DFT results

compound & system & method & remark & work function change upon coating [eV] \\
\hline
(111) face of bare platinum & ordered monolayer of the alkyne C8H6 (R-C≡CH → RCC* + ½ H2, R = phenyl), 2-molecule cell, 5 molecules/nm² & rev-vdW-DF2 & this kind of calculation missed its lab check; such changes were mostly too negative; includes a rearrangement of the surface & -2.53 \\
bare CoSi2(111), ending in a Si-Co-Si trilayer & ordered monolayer of the thiol C18H38S (R-SH → RS* + ½ H2, R = octadecyl), 5.47 molecules per nm², 2 per cell & BEEF-vdW on rev-vdW-DF2 geometries & this kind of calculation missed its lab check; such changes were mostly too negative & -2.00 \\